Computed values

Compound, Space group, Method, Result
LiAl4InS4Se4, P-42m, PET-OMAD-S (machine-learned potential), elastic modulus C44 18.73 GPa; highest phonon frequency at q = 0 for the cell used in the calculation 467.6 cm^-1; mixing energy relative to LiIn5S4Se4 and LiAl5S4Se4 in the P-42m structure -11.64 meV per atom; Poisson's ratio ν_H in the Hill approximation 0.283
TiAg4, I4/m, EAM (force field), elastic modulus C44 49.58 GPa; Poisson's ratio ν_H in the Hill approximation 0.365; aggregate compressional wave velocity V_P 3.976 km s⁻¹; v_t (polycrystal) 1.834 km s⁻¹; elastic Debye temperature θ_D 238.1 K
tetragonal zirconium ruthenium silicide (ZrRu2Si2), I4/mmm, MACE-MPA-0 (machine-learned potential), elastic modulus C44 57.50 GPa; Poisson's ratio ν_H in the Hill approximation 0.328; aggregate compressional wave velocity V_P 6.371 km s⁻¹; v_t (polycrystal) 3.225 km s⁻¹; elastic Debye temperature θ_D 428.7 K
tetragonal ScPt2Zn intermetallic, P4/mmm, PET-OMAD-S (machine-learned potential), elastic modulus C44 61.53 GPa; Poisson's ratio ν_H in the Hill approximation 0.367
tetragonal Ru4GeSi3, P4/mmm, PET-OMat-S (machine-learned potential), elastic modulus C44 77.58 GPa; Poisson's ratio ν_H in the Hill approximation 0.307; aggregate compressional wave velocity V_P 6.494 km s⁻¹; v_t (polycrystal) 3.430 km s⁻¹; elastic Debye temperature θ_D 485.8 K
tetragonal La2YSn intermetallic, P4/mmm, PET-OMat-S (machine-learned potential), elastic modulus C44 33.24 GPa; Poisson's ratio ν_H in the Hill approximation 0.271
tetragonal TiPt2Cu intermetallic, I4/mmm, EAM (force field), elastic modulus C44 86.46 GPa; Poisson's ratio ν_H in the Hill approximation 0.370
hexagonal Ti4C3As, P63/mmc, PET-OMat-S (machine-learned potential), elastic modulus C44 141.4 GPa; Poisson's ratio ν_H in the Hill approximation 0.244